{"compound": "VWS₂Te₂", "space_group": "#156", "system": "on the lattice of NbWS2Te2", "method": "r²SCAN+rVV10", "remark": "without LO-TO splitting", "highest optical phonon frequency at Γ [1/cm]": 379}